First-principles data

## AgHg₂I₅ (silver mercury iodide) (P1, #1), neutral Ag vacancy, pure-element reservoirs, 32-atom supercell
HSE06 results
remark: doubtful: it includes the strain energy of another functional's geometry
formation energy E_f: 1.68 eV

## LiPd₂ intermetallic (Fd3̄m, #227), neutral Pd vacancy, supercell of 24 atoms, under lithium-rich conditions
WC results
remark: doubtful: it includes the strain energy of another functional's geometry
formation energy E_f: 1.44 eV

## Ti₃ZnN₂ (titanium zinc nitride) (P6₃/mmc, #194), neutral Zn vacancy, pure-element reservoirs, 48-atom supercell
SevenNet-l3i5 (machine-learned potential) results
formation energy E_f: 2.09 eV

## Mg₆InGa₅ intermetallic (C2/m, #12), neutral Mg vacancy (next to 6 Ga, 2 In and 4 Mg), pure-element reservoirs, 24-atom supercell
r2SCAN+D3(BJ)-ATM results
formation energy E_f: 0.67 eV